Al3Sc (scandium trialuminide) in Pm-3m, unsupported 0.71-nm-thick nanosheet with (111) faces, made, slab of 3 atomic layers, ordered H adlayer (3.5 atoms/nm²) on the top surface, 300 K, transport along [10-1]
functional: RPBE on rescaled r2SCAN geometries
remark: not checked against measurements; for the clean film: very sensitive to the Fermi level
ratio to the clean film's ballistic conductance (along the same crystal direction): 1.18

H at an interstitial site in amorphous In-W-Zn oxide (In:W:Zn = 3:1:2 at. ratio), q = +1, O–H group with O–W = 2.10 Å, O–In = 2.25, 2.57 Å, H···O = 1.59 Å to the next O
functional: r2SCAN meta-GGA
remark: a learned potential made the glass; this method's wavenumbers just missed their lab check
harmonic O-H stretch wavenumber: 2934 cm-1
O-H bond length: 1.004 Å
Bader charge of H: 0.64 e

atomic O adsorbed on Al/Ir-terminated IrAl(110) precovered with 11.7 Al per nm², 1.02 nm² cell
functional: rev-vdW-DF2
net Bader charge on the adsorbate: -1.78 e
work function change on adsorption: -0.11 eV
highest harmonic wavenumber of the adsorbate: 457 cm-1

amorphous-phase GaF3, ligand transfer F* + Hacac → acac* + HF, which hands acac to a top Ga atom (originally bonded to 5 F), cell area 1.39 nm²
functional: ωB97M-V//r2SCAN+rVV10
remark: not checked against measurements; one site of one small amorphous model; other bonds change too; the product has a lower form
reaction energy (from the separated reactants to the separated products): -0.01 eV
desorption energy of the gaseous product: 1.09 eV

amorphous multicomponent oxide with In, Ga and Zn cations in a mole ratio of 1:4:1, 12 O atoms (those within 4 Å of the defect) at an O vacancy holding one H (charge +1; as H on metal; the missing O was bonded to 1 In, 2 Ga and 1 Zn; nearest metals Ga at 1.8 Å, Zn at 2.1 Å, Ga at 2.3 Å, In at 2.4 Å and Ga at 3.5 Å)
functional: r2SCAN meta-GGA
remark: not checked against measurements; a learned potential made the glass; without the cell's charged background, about 0.2 eV higher per unit of positive charge
mean initial-state O 1s binding-energy shift (relative to the same atoms without the defect): 0.20 eV

CoFe (equiatomic iron-cobalt) in Pm-3m, tensile axis ∥ [100], all other σ_ij = 0
functional: GGA-PBEsol
transverse strain (along [010], at 1% tensile strain): -0.4 %
transverse strain (along [010], at 2.5% tensile strain): -0.9 %
transverse strain (along [010], at 5% tensile strain): -1.9 %
transverse strain (along [010], at 7.5% tensile strain): -2.9 %
transverse strain (along [010], at 10% tensile strain): -3.9 %
transverse strain (along [010], at 11.2% tensile strain): -4.5 %

amorphous phase of GeSe2, reaction Ge-Se + H2O → Ge-OH + H-Se of one molecule with one Ge-Se bond, for cleavage of one 2.34 Å bond selected for a low transition-state energy, where the attacked Ge has 4 Se neighbors and the departing Se has 2 Ge neighbors, with an Ge–Se–Ge angle of 103°
functional: transition-state theory on r2SCAN+rVV10
remark: not checked against measurements; a learned potential made the glass; the highest of 2 saddles; rough, as the saddle's unstable mode wasn't resolved; no tunnelling or back reaction
log10 of the prefactor in s⁻¹ (including the zero-point term, 25 °C): 12.6
log10 of the rate constant in s⁻¹ (once the molecule is beside the bond, 400 °C): 9.5
log10 of the rate per bond in s⁻¹ (in equilibrium with the gas at 1 bar, 400 °C): 1.8
log10 of the prefactor in s⁻¹ (including the zero-point term, 400 °C): 11.9
log10 of the rate constant in s⁻¹ (once the molecule is beside the bond, 900 °C): 10.3
log10 of the rate per bond in s⁻¹ (in equilibrium with the gas at 1 bar, 900 °C): 3.0

clean (111) surface of copper, C atom (bonded to 2 H, N and C; one of 2 alike) of intact adsorbed HNEt2, θ = 1.14 nm⁻²
functional: r2SCAN ΔSCF on r2SCAN+rVV10 geometries
remark: its lab check passed, but had no case like this; the hole is probably overscreened in this small cell
core-level C 1s binding energy (from the Fermi level, calibrated to one measured line): 285.81 eV

amorphous multicomponent oxide with In, Ga and Zn cations in a mole ratio of 3:2:1, O atom (bonded to 1 In, 1 Ga and 1 Zn; 3.31 Å from the defect) at an O vacancy (charge +2; the missing O was bonded to 1 In, 1 Ga and 1 Zn; nearest metals In at 2.2 Å, Ga at 2.5 Å, Zn at 2.7 Å, Zn at 2.7 Å and In at 3.5 Å)
functional: r2SCAN meta-GGA
remark: not checked against measurements; a learned potential made the glass; without the cell's charged background, about 0.2 eV higher per unit of positive charge; with the core hole its sign may differ
initial-state O 1s binding-energy shift (relative to its element's mean in the defect-free film): 0.25 eV
initial-state O 1s binding-energy shift (relative to the same atom without the defect): -0.04 eV

the reaction CH3OH* → CH3* + OH* on Mo(321) precovered with 1.2 PhEt per nm², 1.67 nm² cell, PhEt: ethylbenzene
functional: harmonic transition-state theory on optB88-vdW//rev-vdW-DF2
remark: the same calculation in rev-vdW-DF2 missed its lab check on clean surfaces' barriers; any barrier to entering the layer is left out
log10 of the reaction probability per collision from the gas (300 °C, if the layer doesn't block it): -1.4

amorphous multicomponent oxide with In, Ga and Zn cations in a mole ratio of 5:1:6, O atom (bonded to 4 In; to 3 In without the defect; 3.75 Å from the defect) at interstitial H (charge -1; as a hydroxyl; nearest metals In at 2.6 Å, In at 2.6 Å, In at 2.6 Å, Ga at 2.7 Å and Zn at 2.9 Å)
functional: LAK on r2SCAN geometries
remark: such values missed their lab check; a learned potential made the glass; it may ionize in a larger cell; metals trap two of the electrons, and in HSE06 such forms are almost never as stable as charge +1; includes a lasting rearrangement of the glass
quadrupole coupling C_Q of ¹⁷O: 2.58 MHz

WSi2 (tungsten disilicide) in I4/mmm, stoichiometric compound
functional: RPBE + transition-state theory with r2SCAN vibrations
remark: the same calculation in r2SCAN missed its lab check on diffusion in compounds; may not be converged with the cell's size; a lower path may exist
Arrhenius activation energy at 300 °C of the net-transport (not tracer) diffusivity of W (in the basal plane): 5.92 eV
log10 of the net-transport (not tracer) diffusivity of W in cm²/s at 100 °C (in the basal plane): -79.0
log10 of the net-transport (not tracer) diffusivity of W in cm²/s at 300 °C (in the basal plane): -51.1
log10 of the net-transport (not tracer) diffusivity of W in cm²/s at 400 °C (in the basal plane): -43.4